First-principles data

At the scalar-relativistic r²SCAN level, an isolated system of one neutral ruthenium atom and one neutral cadmium atom (lowest electronic state found) shows an energy of the next electron configuration found above the lowest (0.35 Å apart) of 0.38 eV, an energy of the next electron configuration found above the lowest (0.45 Å apart) of 0.47 eV, an energy of the next electron configuration found above the lowest (0.5 Å apart) of 0.18 eV, an energy of the next electron configuration found above the lowest (0.7 Å apart) of 0.39 eV, an energy of the next electron configuration found above the lowest (0.8 Å apart) of 0.02 eV and an energy of the next electron configuration found above the lowest (0.9 Å apart) of 0.37 eV.
At the scalar-relativistic r²SCAN level, an isolated system of one neutral beryllium atom and one neutral zirconium atom (lowest electronic state found) shows an energy of the next electron configuration found above the lowest (0.1 Å apart) of 0.15 eV, an energy of the next electron configuration found above the lowest (0.15 Å apart) of 0.04 eV, an energy of the next electron configuration found above the lowest (0.2 Å apart) of 0.13 eV, an energy of the next electron configuration found above the lowest (0.25 Å apart) of 0.06 eV, an energy of the next electron configuration found above the lowest (0.3 Å apart) of 0.83 eV and an energy of the next electron configuration found above the lowest (0.35 Å apart) of 0.83 eV.
According to scalar-relativistic r²SCAN, an isolated pair of neutral Rb and Hg atoms (lowest electronic state found) has an energy of the next electron configuration found above the lowest (3 Å apart) of 0.50 eV, an energy of the next electron configuration found above the lowest (3.25 Å apart) of 0.67 eV and an energy of the next electron configuration found above the lowest (3.5 Å apart) of 0.82 eV.
According to scalar-relativistic r²SCAN, an isolated pair of neutral Ca and Ag atoms (lowest electronic state found) has an energy of the next electron configuration found above the lowest (1.5 Å apart) of 0.01 eV, an energy of the next electron configuration found above the lowest (1.6 Å apart) of 0.18 eV, an energy of the next electron configuration found above the lowest (1.8 Å apart) of 0.50 eV and an energy of the next electron configuration found above the lowest (2 Å apart) of 0.76 eV.
According to scalar-relativistic r²SCAN, an isolated system of one neutral strontium atom and one neutral tantalum atom (lowest electronic state found) has an energy of the next electron configuration found above the lowest (2.2 Å apart) of 0.29 eV, an energy of the next electron configuration found above the lowest (2.4 Å apart) of 0.38 eV and an energy of the next electron configuration found above the lowest (2.6 Å apart) of 0.11 eV.
According to scalar-relativistic r²SCAN, an isolated system of one neutral lutetium atom and one neutral bismuth atom (lowest electronic state found) has an energy of the next electron configuration found above the lowest (1.1 Å apart) of 0.30 eV, an energy of the next electron configuration found above the lowest (1.2 Å apart) of 0.47 eV, an energy of the next electron configuration found above the lowest (1.3 Å apart) of 0.87 eV, an energy of the next electron configuration found above the lowest (1.4 Å apart) of 0.23 eV, an energy of the next electron configuration found above the lowest (1.5 Å apart) of 0.28 eV and an energy of the next electron configuration found above the lowest (1.6 Å apart) of 0.70 eV.
According to scalar-relativistic r²SCAN, an isolated system of one neutral barium atom and one neutral thallium atom (lowest electronic state found) has an energy of the next electron configuration found above the lowest (0.8 Å apart) of 0.03 eV, an energy of the next electron configuration found above the lowest (0.9 Å apart) of 0.11 eV, an energy of the next electron configuration found above the lowest (1 Å apart) of 0.12 eV, an energy of the next electron configuration found above the lowest (1.1 Å apart) of 0.50 eV, an energy of the next electron configuration found above the lowest (1.2 Å apart) of 0.81 eV and an energy of the next electron configuration found above the lowest (1.3 Å apart) of 0.91 eV.
According to scalar-relativistic r²SCAN, an isolated system of one neutral helium atom and one neutral iridium atom (lowest electronic state found) has an energy of the next electron configuration found above the lowest (0.2 Å apart) of 0.95 eV, an energy of the next electron configuration found above the lowest (0.25 Å apart) of 0.72 eV, an energy of the next electron configuration found above the lowest (0.3 Å apart) of 0.39 eV, an energy of the next electron configuration found above the lowest (0.35 Å apart) of 0.02 eV, an energy of the next electron configuration found above the lowest (0.4 Å apart) of 0.41 eV and an energy of the next electron configuration found above the lowest (0.45 Å apart) of 0.76 eV.
At the scalar-relativistic r²SCAN level, an isolated system of one neutral technetium atom and one neutral tantalum atom (lowest electronic state found) shows an energy of the next electron configuration found above the lowest (1.5 Å apart) of 0.81 eV and an energy of the next electron configuration found above the lowest (2 Å apart) of 0.81 eV.
At the scalar-relativistic r²SCAN level, an isolated system of one neutral yttrium atom and one neutral palladium atom (lowest electronic state found) shows an energy of the next electron configuration found above the lowest (0.7 Å apart) of 0.60 eV, an energy of the next electron configuration found above the lowest (0.8 Å apart) of 0.37 eV, an energy of the next electron configuration found above the lowest (0.9 Å apart) of 0.50 eV, an energy of the next electron configuration found above the lowest (1 Å apart) of 0.49 eV, an energy of the next electron configuration found above the lowest (1.1 Å apart) of 0.42 eV and an energy of the next electron configuration found above the lowest (1.2 Å apart) of 0.29 eV.
According to scalar-relativistic r²SCAN, an isolated system of one neutral rubidium atom and one neutral indium atom (lowest electronic state found) has an energy of the next electron configuration found above the lowest (3 Å apart) of 0.10 eV.
According to scalar-relativistic r²SCAN, an isolated pair of neutral Ar and Cd atoms (lowest electronic state found) has an energy of the next electron configuration found above the lowest (0.4 Å apart) of 0.98 eV, an energy of the next electron configuration found above the lowest (0.5 Å apart) of 0.03 eV and an energy of the next electron configuration found above the lowest (0.6 Å apart) of 0.43 eV.
According to scalar-relativistic r²SCAN, an isolated pair of neutral Sc and Tl atoms (lowest electronic state found) has an energy of the next electron configuration found above the lowest (2 Å apart) of 0.04 eV, an energy of the next electron configuration found above the lowest (2.2 Å apart) of 0.09 eV, an energy of the next electron configuration found above the lowest (2.4 Å apart) of 0.21 eV and an energy of the next electron configuration found above the lowest (2.6 Å apart) of 0.36 eV.
According to scalar-relativistic r²SCAN, an isolated system of one neutral cobalt atom and one neutral rubidium atom (lowest electronic state found) has an energy of the next electron configuration found above the lowest (1.6 Å apart) of 0.05 eV, an energy of the next electron configuration found above the lowest (1.8 Å apart) of 0.84 eV, an energy of the next electron configuration found above the lowest (2 Å apart) of 0.67 eV, an energy of the next electron configuration found above the lowest (2.2 Å apart) of 0.33 eV and an energy of the next electron configuration found above the lowest (2.4 Å apart) of 0.19 eV.
At the scalar-relativistic r²SCAN level, an isolated pair of neutral Hf and Ta atoms (lowest electronic state found) shows an energy of the next electron configuration found above the lowest (1.4 Å apart) of 0.93 eV, an energy of the next electron configuration found above the lowest (1.5 Å apart) of 0.70 eV, an energy of the next electron configuration found above the lowest (1.8 Å apart) of 0.45 eV, an energy of the next electron configuration found above the lowest (2 Å apart) of 0.02 eV and an energy of the next electron configuration found above the lowest (2.2 Å apart) of 0.13 eV.
At the scalar-relativistic r²SCAN level, an isolated pair of neutral Ti and Os atoms (lowest electronic state found) shows an energy of the next electron configuration found above the lowest (0.7 Å apart) of 0.56 eV.
According to scalar-relativistic r²SCAN, an isolated system of one neutral lanthanum atom and one neutral platinum atom (lowest electronic state found) has an energy of the next electron configuration found above the lowest (0.4 Å apart) of 0.62 eV, an energy of the next electron configuration found above the lowest (0.45 Å apart) of 0.19 eV, an energy of the next electron configuration found above the lowest (0.6 Å apart) of 0.41 eV, an energy of the next electron configuration found above the lowest (0.8 Å apart) of 0.01 eV, an energy of the next electron configuration found above the lowest (0.9 Å apart) of 0.37 eV and an energy of the next electron configuration found above the lowest (1 Å apart) of 0.13 eV.
According to scalar-relativistic r²SCAN, an isolated system of one neutral sodium atom and one neutral mercury atom (lowest electronic state found) has an energy of the next electron configuration found above the lowest (0.9 Å apart) of 0.64 eV, an energy of the next electron configuration found above the lowest (1 Å apart) of 0.68 eV, an energy of the next electron configuration found above the lowest (1.1 Å apart) of 0.08 eV, an energy of the next electron configuration found above the lowest (1.2 Å apart) of 0.22 eV, an energy of the next electron configuration found above the lowest (1.3 Å apart) of 0.04 eV and an energy of the next electron configuration found above the lowest (1.4 Å apart) of 0.07 eV.
At the scalar-relativistic r²SCAN level, an isolated system of one neutral nickel atom and one neutral yttrium atom (lowest electronic state found) shows an energy of the next electron configuration found above the lowest (0.9 Å apart) of 0.43 eV, an energy of the next electron configuration found above the lowest (1 Å apart) of 0.43 eV, an energy of the next electron configuration found above the lowest (1.1 Å apart) of 0.39 eV, an energy of the next electron configuration found above the lowest (1.2 Å apart) of 0.32 eV, an energy of the next electron configuration found above the lowest (1.3 Å apart) of 0.22 eV and an energy of the next electron configuration found above the lowest (1.4 Å apart) of 0.10 eV.
At the scalar-relativistic r²SCAN level, an isolated system of one neutral nitrogen atom and one neutral palladium atom (lowest electronic state found) shows an energy of the next electron configuration found above the lowest (1.6 Å apart) of 0.84 eV.
At the scalar-relativistic r²SCAN level, an isolated system of one neutral manganese atom and one neutral technetium atom (lowest electronic state found) shows an energy of the next electron configuration found above the lowest (1.3 Å apart) of 0.48 eV, an energy of the next electron configuration found above the lowest (1.4 Å apart) of 0.59 eV, an energy of the next electron configuration found above the lowest (1.5 Å apart) of 0.65 eV, an energy of the next electron configuration found above the lowest (1.6 Å apart) of 0.62 eV, an energy of the next electron configuration found above the lowest (1.8 Å apart) of 0.02 eV and an energy of the next electron configuration found above the lowest (2 Å apart) of 0.23 eV.
According to scalar-relativistic r²SCAN, an isolated system of one neutral sodium atom and one neutral scandium atom (lowest electronic state found) has an energy of the next electron configuration found above the lowest (0.125 Å apart) of 0.13 eV, an energy of the next electron configuration found above the lowest (0.15 Å apart) of 0.22 eV, an energy of the next electron configuration found above the lowest (0.2 Å apart) of 0.12 eV, an energy of the next electron configuration found above the lowest (0.6 Å apart) of 0.18 eV, an energy of the next electron configuration found above the lowest (0.7 Å apart) of 0.26 eV and an energy of the next electron configuration found above the lowest (0.8 Å apart) of 0.43 eV.
According to scalar-relativistic r²SCAN, an isolated system of one neutral zinc atom and one neutral cesium atom (lowest electronic state found) has an energy of the next electron configuration found above the lowest (1.2 Å apart) of 0.63 eV, an energy of the next electron configuration found above the lowest (1.3 Å apart) of 0.57 eV, an energy of the next electron configuration found above the lowest (1.4 Å apart) of 0.56 eV, an energy of the next electron configuration found above the lowest (1.5 Å apart) of 0.60 eV, an energy of the next electron configuration found above the lowest (1.6 Å apart) of 0.68 eV and an energy of the next electron configuration found above the lowest (1.8 Å apart) of 0.90 eV.
At the scalar-relativistic r²SCAN level, an isolated system of one neutral neon atom and one neutral ruthenium atom (lowest electronic state found) shows an energy of the next electron configuration found above the lowest (1.3 Å apart) of 0.41 eV, an energy of the next electron configuration found above the lowest (1.4 Å apart) of 0.04 eV, an energy of the next electron configuration found above the lowest (1.5 Å apart) of 0.09 eV, an energy of the next electron configuration found above the lowest (1.6 Å apart) of 0.07 eV, an energy of the next electron configuration found above the lowest (1.8 Å apart) of 0.10 eV and an energy of the next electron configuration found above the lowest (2 Å apart) of 0.12 eV.